Calculated properties

| formula | symmetry | case | theory | remark | result |
|---|---|---|---|---|---|
| TiVSi4 | F222 | (110) surface, 6.1 Å film | PBEsol | - | electronic density of states near the Fermi level (within about 0.2 eV) 0.862 states/eV per atom |
| B4 Y1 | P4/mbm, #127 | (100) slab, slab thickness = 10.6 Å | PBE | - | electronic density of states near the Fermi level (within about 0.2 eV) 0.239 states/eV per atom |
| Ge2 Si2 Ti1 Zr1 | F222, #22 | (110) slab, slab thickness = 6.6 Å | PBEsol | - | electronic density of states near the Fermi level (within about 0.2 eV) 0.497 states/eV per atom |
| FeB-type TiSi | Pnma, #62 | (001) slab, slab thickness = 7.4 Å | LDA | - | electronic density of states near the Fermi level (within about 0.2 eV) 1.036 states/eV per atom |
| MnP-type PdSi | Pnma, #62 | (100) slab, slab thickness = 11.1 Å | PW91 | - | electronic density of states near the Fermi level (within about 0.2 eV) 0.381 states/eV per atom |
| FeCoPt2 | Pmmm | (110) surface, 6.6 Å film | PBEsol | - | electronic density of states near the Fermi level (within about 0.2 eV) 1.038 states/eV per atom; DOS spin polarization near EF -61.62 %; highest spin magnetic moment among all atomic sites 3.103 μ_B |
| Ge2 Hf1 Pt1 | Pmn2_1, #31 | (100) slab, slab thickness = 7.6 Å | r²SCAN | - | electronic density of states near the Fermi level (within about 0.2 eV) 0.576 states/eV per atom |
| Si2 Zr3 | P4/mbm, #127 | (100) slab, slab thickness = 7.1 Å | r²SCAN | - | electronic density of states near the Fermi level (within about 0.2 eV) 1.018 states/eV per atom |
| S2 Ti1 | P-3m1, #164 | - | PBE+D3(BJ) | doubtful | electronic density of states near the Fermi level (within about 0.2 eV) 0.176 states/eV per atom |
| Co1 Cr1 Cu1 | Imm2, #44 | (100) slab, slab thickness = 6.2 Å | optB88-vdW | doubtful | electronic density of states near the Fermi level (within about 0.2 eV) 1.112 states/eV per atom |
| C3 Ti2 V1 | Immm, #71 | (001) slab, slab thickness = 9.0 Å | LDA | - | electronic density of states near the Fermi level (within about 0.2 eV) 0.453 states/eV per atom |
| rhombohedral Sb | - | (0001) slab, slab thickness = 11.0 Å | PBEsol | - | electronic density of states near the Fermi level (within about 0.2 eV) 0.077 states/eV per atom |
| As2 Ba1 Cr2 | I4/mmm, #139 | (101) slab, slab thickness = 7.6 Å | PBEsol | not the ground state; doubtful | electronic density of states near the Fermi level (within about 0.2 eV) 0.722 states/eV per atom; DOS spin polarization near EF 14.65 %; highest spin magnetic moment among all atomic sites 2.167 μ_B |
| CdI2-type CoO2 | - | 2D sheet, 3-layer-thick film | LDA | - | electronic density of states near the Fermi level (within about 0.2 eV) 0.859 states/eV per atom; DOS spin polarization near EF -49.43 %; highest spin magnetic moment among all atomic sites 0.606 μ_B |
| Ga1 Se1 Te1 Tl1 | P6_3mc, #186 | 2D sheet, 2-layer-thick film | PBE+D3(BJ) | - | electronic density of states near the Fermi level (within about 0.2 eV) 0.100 states/eV per atom |
| Co3 Ni2 Ru1 | Pmmm, #47 | - | PBEsol | - | electronic density of states near the Fermi level (within about 0.2 eV) 1.313 states/eV per atom; DOS spin polarization near EF -30.79 %; isotropic shear modulus μ (Hill approximation) 108.2 GPa; Hill-averaged Young's modulus 282.7 GPa; highest spin magnetic moment among all atomic sites 1.639 μ_B; ν (Hill average) 0.306 |
| NiPd | R-3m | (11-20) surface, 7.9 Å film | LDA | - | electronic density of states near the Fermi level (within about 0.2 eV) 1.695 states/eV per atom; DOS spin polarization near EF -69.78 %; highest spin magnetic moment among all atomic sites 0.905 μ_B |
| 1T-VS2 | - | 2D sheet, 4-layer-thick film | LDA | - | electronic density of states near the Fermi level (within about 0.2 eV) 0.638 states/eV per atom |
| YCI | C2/m | - | PBE | - | electronic density of states near the Fermi level (within about 0.2 eV) 0.286 states/eV per atom |
| MoSi2-type Ti2Pd | I4/mmm | (100) surface, 7.7 Å film | AM05 | - | electronic density of states near the Fermi level (within about 0.2 eV) 1.266 states/eV per atom |
| Al5 Cd2 | I4/mmm, #139 | (100) slab, slab thickness = 5.9 Å | PBEsol | doubtful | electronic density of states near the Fermi level (within about 0.2 eV) 0.384 states/eV per atom |
| merenskyite (PdTe2) | - | - | rev-vdW-DF2 | - | electronic density of states near the Fermi level (within about 0.2 eV) 0.505 states/eV per atom |
| Ge2 Ni1 Ru1 | P4/mmm, #123 | - | PBE | - | electronic density of states near the Fermi level (within about 0.2 eV) 0.497 states/eV per atom; mean Fermi speed 4.297 10⁵ m/s |
| Al1 Pd1 | - | (001) slab, film thickness ~7 Å | PBEsol | - | electronic density of states near the Fermi level (within about 0.2 eV) 0.316 states/eV per atom |